DFT results

Hf1 Nb1 O8 Ta1 Ti1 (P$\bar{1}$, #2); PBEsol+U (remark: doubtful: the cell and its end members may not have kept one structure); E$_{mix}$ (ref. TiHf$_{2}$NbO$_{8}$ and TiTa$_{2}$NbO$_{8}$, both C2/m) -24.27 meV atom⁻¹